Crystal	Case	Theory	Remark	Result
a-SiCN:H with 21 at.% H (modeled as Si$_{46}$N$_{32}$C$_{26}$H$_{28}$)	reaction Si-H + H2 → Si-H + H2 of one molecule with one Si-H bond, at one 1.47 Å bond picked for a low transition state, with the attacked Si bonded to 1 H, 2 N and 1 C, and the leaving H to 1 Si, with the molecule beside it, before it reacts	r2SCAN+rVV10	the glass is a bond-switching model	distance from the attacked Si to the leaving H 1.47 Å; distance from the attacked Si to the molecule's attacking H 2.43 Å; distance from the molecule's attacking H to the transferred H 0.74 Å; distance from the leaving H to the transferred H 2.29 Å
hydrogenated silicon-rich silicon nitride (SRN, a-SiN:H, H atomic fraction 13%) represented by Si$_{52}$N$_{56}$H$_{16}$	reaction Si-H + HCl → Si-Cl + H2 of one molecule with one Si-H bond, at one 1.5 Å bond picked for a low transition state and for a low product, with the attacked Si bonded to 1 H, 2 N and 1 Si, and the leaving H to 1 Si, with the molecule beside it, before it reacts	r2SCAN+rVV10	the glass is a bond-switching model	distance from the attacked Si to the leaving H 1.53 Å; distance from the attacked Si to the molecule's Cl 3.75 Å; distance from the molecule's Cl to the transferred H 1.34 Å; distance from the leaving H to the transferred H 1.27 Å